Simulation summary

Compound, Case, Theory, Remark, Result
Ir(111) + 15.7 O/nm² (adsorbed on the bare surface), "reaction 1/2 O2(g) → O(surface), 0.76 nm² slab cell", rev-vdW-DF2//r2SCAN+rVV10, "r2SCAN+rVV10 missed its lab check; a rebuilt layer, which a real surface needn't reach", average ΔE of reaction over the coverage range from zero to the present coverage -1.22 eV; average reaction energy from 11.8 per nm² to this coverage -0.59 eV
ZnSe, "point defect Se_Zn, M_tot = 1 μ_B at q = +1, M_tot = 0 μ_B at q = 0", HSE06, "from an extrapolated curve; such barriers missed their lab check, and real ones can be far lower", "classical electron trapping barrier from configuration-coordinate potential energy curves, defect charge +1 before capture 0.58 eV"